Computed values

In$_{3}$ZnAg$_{3}$ in P6$_{3}$/mmc, hexagonal was studied in PBEsol, where its atomic volume equals 19.8 Å3/atom.
Within r2SCAN+rVV10, a gallium substitutional on silicon ($\mathrm{Ga_{Si}}$) in modified spinel Zn$_{2}$SiO$_{4}$ (substitution level 1/4) (remark: doubtful) is found to have a net spin magnetic moment per cell of 0.493 Bohr magnetons and a maximum site-projected spin moment of 0.086 Bohr magnetons.
Within r2SCAN, the (11-20) surface of Ta2NbWC4 in R3m (6.2 Å film) is found to have an average distance from each atom to its closest neighbor of 2.087 Å, an extent of the slab's atomic coordinates along the surface normal of 4.877 Å and a shortest interatomic distance d$_{min}$ of 2.010 Å.
Within HSE06, SrHN in Cmcm, orthorhombic is found to have an enthalpy of formation of -0.70 eV atom⁻¹.